PW91 predicts that a sheet of TaWS2Se2 (remark: doubtful) has an E_vac − E_F of 5.71 eV.
PET-MAD-S 1.6 (machine-learned potential) predicts that In4Te3S [Cmmm] (+1.6% biaxial strain in the (001) plane) has an average volume per atom of 32.2 Å³/atom.
PBEsol gives Zn3CdSnSiO8 [R3m, #160] an enthalpy of formation of -1.63 eV per atom.
PBE+SOC gives a 2D form of calcium hydride iodide (on the lattice of CaHBr) (remark: doubtful) a harmonic average of the effective mass of holes over crystal directions of 0.511 m₀.